Simulation summary

SrMg2N2 (P-3m1, trigonal), interstitial hydrogen atom by the study of a defect (r2SCAN, against HSE06's band edges) -> energy of formation of the defect with the Fermi energy at the gap centre, in the growth limit that favours it 0.79 eV
GaP, doped with 10^17.7 cm⁻³ Mg, grown at 1000 °C with anion share 0.7 by r2SCAN -> log₁₀ of the hole density in cm⁻³ 17.64, supersaturation of the dopant -0.718 eV